Simulation summary

ZB gallium(III) arsenide, point defect Mo$_\text{Ga}$, 1 in 16
functional: MS1
net spin moment of the cell: 1 μB
largest spin moment on one atom: 0.776 μB

monoclinic Cs$_{4}$Sb$_{2}$O$_{5}$ (Cm), point defect V$_\text{Sb}$[0] (site 2 of 2), 44-atom cell
functional: r2SCAN
net spin moment of the cell: 1 μB
largest spin moment on one atom: 0.929 μB

Ruddlesden–Popper Sr3Ti2O7 (I4/mmm), Ga substituting for Ti, 1 in 8
functional: HSE06
remark: doubtful
net spin moment of the cell: 1 μB

orthorhombic KCd$_{2}$F$_{5}$ (Immm), point defect V$_\text{Cd}$[0], 32-atom cell
functional: r2SCAN
net spin moment of the cell: 2 μB
largest spin moment on one atom: 0.200 μB

rhombohedral MnIn$_{2}$HfO$_{6}$ (R3), point defect Hf$_\text{Mn}$[0], 40-atom cell
functional: MVS
net spin moment of the cell: 15 μB
largest spin moment on one atom: 4.530 μB

ilmenite-type ZnSiO3 (R-3), Ta substituting for Zn, 1 in 8
functional: r2SCAN+D3(BJ)-ATM
net spin moment of the cell: 3 μB
largest spin moment on one atom: 1.261 μB

211 MAX phase Ta$_{2}$AlC, point defect Fe$_\text{Al}$, 1 in 8
functional: HSE06
remark: doubtful
net spin moment of the cell: 3.774 μB

LaCuO3 (Ama2), Ba substituting for La, 1 in 6
functional: PBEsol
net spin moment of the cell: 0.995 μB
largest spin moment on one atom: 0.085 μB

wurtz-stannite MgCu$_{2}$SiS$_{4}$, point defect W$_\text{Cu}$, 1 in 8
functional: mBEEF
net spin moment of the cell: 1 μB
largest spin moment on one atom: 0.637 μB

orthorhombic AgAlSSe (I2$_{1}$2$_{1}$2$_{1}$), point defect Mg$_\text{Al}$, 1 in 8
functional: PBEsol
remark: doubtful
net spin moment of the cell: 0.330 μB
largest spin moment on one atom: 0.046 μB

MgMnBi2S4Br2 (C2/m), P substituting for S (4-fold site), 1 in 12
functional: BEEF-vdW
remark: not the ground state
net spin moment of the cell: 14 μB
largest spin moment on one atom: 4.347 μB

spinel zinc gallium oxide, point defect Au$_\text{Ga}$, 12.5% Au
functional: LDA
remark: doubtful: the moment doesn't fit the electron count, so bands are partly filled on this k-mesh
net spin moment of the cell: 1.333 μB
largest spin moment on one atom: 0.557 μB